formula, space group, theory, remark, mass density [g/cm^3]
Ba3SrP2N6, P-3m1, r2SCAN, elastically unstable, 4.61